Calculated properties

We ran rev-vdW-DF2 on the CCHCCHCHO + O → CCHCCHCO + OH reaction with all species adsorbed on Ru(0001) (remark: not checked against measurements) and found that its ΔrE for separately adsorbed species is 0.37 eV.